## LaTaO4 [P-4m2, tetragonal]
MS2 results
directional harmonic mean hole mass ⟨1/m_h*⟩⁻¹: 4.956 mₑ

## MgCdS2 [R-3m, rhombohedral], at 12 GPa
PBE results
min. optical phonon freq. at Γ (imag. as negative): 145.0 1/cm

## CoNiSi2 [P4/mmm, tetragonal]
PET-OMat-S (machine-learned potential) results
cell volume per atom: 10.9 A^3/atom

## Ta2Nb2AsP3 [Pmm2], +1.2% uniaxial strain along [100]
optB86b-vdW results
remark: doubtful: the k-mesh, or the interpolation on it, may be too coarse
D(E) averaged from about 0.2 eV below to about 0.2 eV above E_F: 0.123 states/eV per atom

## cubic PbZrO3 [Pm-3m]
PBE results
calculated bandgap energy: 2.32 eV

## InAl2P2As [Imm2, orthorhombic]
PET-MAD-S 1.6 (machine-learned potential) results
min. optical phonon freq. at Γ (imag. as negative): 74.83 1/cm

## YN [P6_3/mmc, hexagonal], initial structure: wurtzite
PET-OMAD-S (machine-learned potential) results
ΔH_f: -1.77 eV per atom
expt.: YN (fcc, Fm-3m): formation enthalpy = -71.5 kcal/mol (298 K)

## Lu3Si2F [P-4m2, tetragonal]
PET-MAD-S 1.6 (machine-learned potential) results
remark: doubtful: it relaxed to a cell whose proportions differ from the given one's by over 8%
C11: 88.94 GPa
C12: 72.63 GPa
C13: 71.70 GPa
C33: 101.0 GPa
C44: -3.38 GPa

## HfNbAlC [P-6m2, hexagonal]
PBE results
cell volume per atom: 15.5 A^3/atom

## HfZrTi2O8 [P2, monoclinic]
LDA results
calculated smallest direct gap: 2.657 eV

## B20 CoSi, ε_biax = +1.5% in the (111) plane
GFN1-xTB (tight binding) results
strain energy per atom: 4.306 meV atom⁻¹
half-trace of the in-plane stress tensor (compression negative): 3.925 GPa

## PtCo3GeSi3 [R3, rhombohedral]
PET-OMat-S (machine-learned potential) results
C44: 65.02 GPa
Poisson's ratio (Hill): 0.343
polycrystalline longitudinal sound velocity: 5.580 km s⁻¹
transverse elastic wave velocity in the polycrystal: 2.731 km s⁻¹
Debye temperature from elastic constants: 396.6 K